formula & space group & case & theory & remark & result \\
\hline
CoZn$_{7}$Te$_{8}$ & P$\bar{4}$m2, tetragonal & - & DFT-HSE06 & - & calculated band gap including spin-orbit coupling 1.86 eV \\
TiScB$_{4}$ & P6/mmm, hexagonal & (10$\bar{1}$2) face & DFT-r2SCAN & - & work function 4.0 eV \\
AgNaI$_{2}$ & P4/mmm, tetragonal & - & DD-r²SCANH with spin-orbit coupling & - & calculated VBM–CBM gap 2.5 eV \\
ferrous oxide & Ama2, orthorhombic & gap: HSE06, wavelength: 633, thickness: 200 & r²SCAN+U & - & calculated Kane energy parameter of the lowest vertical band-to-band transition 0.00 eV \\
Zn$_{2}$La$_{3}$N$_{3}$ & I4/mmm, tetragonal & - & DFT-r2SCAN & - & intermediate-to-maximum principal plasma frequency ratio 1; fraction of incident solar radiation absorbed by a flat surface 60 %; visible light transmittance of a film 10 nm thick 52 %; −ε′/ε″ (633 nm) 0.00; R(633 nm) 37 %; reflectance difference between polarizations at 633 nm 11 points \\
BeCs$_{2}$GeTe$_{4}$ & Cc, monoclinic & (11$\bar{1}$) face & r²SCAN+rVV10 & may be polar & surface energy σ 0.3 J m⁻² \\
SnCs$_{2}$BrCl$_{5}$ & I4mm, tetragonal & - & DFT-r2SCAN & - & K$_{0}$ 12 GPa \\
cubic dizirconium carbide & - & - & DFT-r2SCAN & - & V/N 17 Å³ per atom \\
Be$_{5}$CN$_{2}$ & I$\bar{4}$m2, tetragonal & - & DFT-HSE06 & - & calculated minimum direct band gap 3.55 eV; volumetric mass density 2.61 g/cm^3; decomposition energy (negative if stable) 111 meV per atom \\
Al$_{2}$Be$_{2}$Mg$_{2}$Te$_{7}$ & C2, monoclinic & - & DFT-HSE06 & - & calculated minimum direct band gap 3.01 eV \\
Cs2PbSnBi2 & Pnma & - & DFT-HSE06 & - & calculated minimum direct band gap 1.17 eV; calculated band gap including spin-orbit coupling 1.12 eV \\
ZnGa2ZrN4 & P3m1 & temperature: 300 & DFT-HSE06 & - & HSE06 lattice thermal conductivity κ$_{lat}$ in the c direction at room temperature from the phonon Boltzmann equation 14.27 W/m·K \\
NbMo3N & P4/nmm & - & DFT-r2SCAN & - & K$_{0}$ 290 GPa \\
RuFeSi$_{4}$ & Cmce, orthorhombic & (101) face, NSP calculation & DFT-r2SCAN & - & work function 4.8 eV \\
C14 Laves phase ScTc2 & P63/mmc & - & DFT-PBEsol & - & minimum eigenvalue of the electron-phonon resistivity tensor ρ$_{e}$-ph at room temperature 66.60 μΩ-cm; ρ$_{max}$/ρ$_{min}$ over crystal directions 1.17; ρ$_{ph}$(77 K) from Ziman's resistivity formula 11.99 μΩ-cm; temperature coefficient of resistivity (TCR) due to electron-phonon scattering at room temperature 0.359 % per K; Drude scattering time τ at room temperature 3.6 fs; plasma frequency (PBEsol) 4.28 eV \\
Be$_{7}$Zn$_{2}$HgTe$_{10}$ & P$\bar{4}$m2, tetragonal & (101) face & r²SCAN+rVV10 & - & surface energy σ 0.6 J m⁻² \\